[r2SCAN+rVV10] OH-terminated amorphous HfO2 (6.7 OH/nm²), reaction O-H* + Ta(NMe2)5 → O-Ta(NMe2)4* + HNMe2 (first ligand exchange), 1.19 nm² surface cell (remark: one patch of a glass that a learned potential made): zero-point correction to E_TS, with the separated reactants as the zero of energy = -0.05 eV, change in the reaction energy on including ZPE, for separated reactants going to separated products = 0.00 eV
[r2SCAN+rVV10] amorphous Si3N4 with NH2 and NH surface densities of 4.3 and 4.3 nm⁻², respectively, surface N atom (bonded to 2 H, and to C of the adsorbate; donating an H bond to N; 0.5 Å below the adsorbate-free surface's top heavy atom) beside reacted Mo(CO)6 (turned into C6H2MoNO6 (with NH2 from the slab, on Si)), at a coverage of 0.86/nm² (remark: one small patch, and a learned potential made the glass; the surface is metastable, as it has a lower form; other products may be lower): N-H bond length (min) = 1.01 angstrom, d_max(N–H) = 1.02 angstrom, interatomic distance of the N-C bond (substrate to adsorbate) = 1.32 angstrom, H···N distance of the donated hydrogen bond = 2.13 angstrom
[DFT-HSE06] oxygen vacancy close to the Si(001)–SiO2 interface in structural model 2, in the amorphous SiO2, 0.2 Å away from interface 1 (remark: one site in one model; one charge is only metastable; this method missed its lab check): defect level (+2/+1) above E_V of silicon = -0.23 eV, defect level (+2/0) above E_V of silicon = -1.12 eV, defect level (+1/0) above E_V of silicon = -2.02 eV
[r2SCAN + SOC] Sr3Hg2 in P4/mbm, r²SCAN geometry (remark: a lower, magnetic state may exist): ⟨v_F⟩ = 3.46 ×10⁵ m/s
[PBEsol ΔSCF on r2SCAN geometries] amorphous HfO2 layer between (001)-oriented TiN electrodes with an additional 5.2 oxygen atoms per square nanometre, O atom (bonded to 1 Si at 1.66 Å and 2 Hf at 2.23 to 2.27 Å; bonded to the added Si; 2.0 Å into the amorphous HfO2 from the electrode's outer plane) at Si on Ti's site (0.9 Å outside the electrode's outer plane) in a stack (remark: atoms' shifts narrowly missed their lab check; one small model of the interface; the stack has a lower, rebuilt form; includes a wider rearrangement of the stack; atoms move off their sites; the oxide's binding energies are probably too high): oxygen 1s photoelectron binding energy E_b below the Fermi level, calibrated to one experimental reference line = 530.66 eV
[r2SCAN+rVV10] SiH2(NEt2)2 adsorbed on Si(110), with one H on each top Si atom, coverage 0.60 per nm², intact: shortest adsorbate-surface H(ads)···Si(surf) contact (non-bonded) = 3.19 angstrom
[B2GP-PLYP-D3(BJ)//ωB97X-D3(BJ)] gaseous Lu(OH)3, name: trihydroxolutetium (remark: not checked against measurements): IP_vert = 10.37 eV, adiabatic ionization energy = 9.88 eV, electron affinity at the fixed neutral geometry = 0.17 eV, adiabatic electron affinity = 0.46 eV, vertical detachment energy of the anion = 0.65 eV
[B3LYP-D4/C-PCM] intermediate in the aqueous cleavage of the Si-Si bond of Si(SiH3)(PH2)(OH)-SiH3 (a cluster model of silicon with phosphorus) by water, 3 further explicit waters, in pure water, associative path; at this point: adduct: d(Si–Si) for the bond to the leaving group = 2.512 angstrom
[RPBE//rev-vdW-DF2] formation of Al(CH3CH(CH3)O)* and C2H5* from Al(CH3CH(CH3)O)(C2H5)* on the Al3Ti(110) surface terminated by aluminum: activation energy (E_a) relative to the adsorbed reactant state = 0.75 eV
[RPBE//rev-vdW-DF2] reaction C6H6* → cyclo[CCHCHCHCHCH]* + H* on Al-terminated γ-TiAl(110) (remark: the reactant is unbound in this method, so this means little): activation energy (E_a) relative to the adsorbed reactant state = 1.40 eV
[ωB97M-V/SMD//B3LYP-D4] the transition state in the aqueous cleavage of the Y-O bond of YCl2(H2O)-OY(OH)2(H2O) (a cluster model of Y2O3) by acid hydrolysis with H3O⁺, 3 further explicit waters, etchant at 1 mol/L, hydrolysis; at this point: Y-O breaks: Y-O Wiberg bond order (bond to the leaving group) = 0.09, charge of the central Y in Knizia's intrinsic atomic orbital scheme = 1.25 e, q_IAO(leaving O) = -0.85 e
[RPBE//r2SCAN+rVV10] a-SiO2 surface with OH coverage of 4.1 nm⁻², etch step (*O)Si(OH)3 + H2O(g) → *OH + Si(OH)4(g) (H2O breaking the last Si-O back bond; once the site has reacted with 2 H2O), Si site, reactant r(Si-O) = 1.62, 1.63, 1.63, 1.63 Å, rupture of the 1.63 Å bond, A_cell = 1.45 nm² (remark: r2SCAN+rVV10 missed its lab check on barriers; a higher saddle may lie on the way; one patch of a glass that a learned potential made; one site of one small amorphous model; the surface is metastable, as it has a lower form): activation barrier relative to the adsorbed reactants = 1.86 eV, ΔE_TS vs. isolated reactants = 1.57 eV, reverse barrier from the adsorbed products = 0.98 eV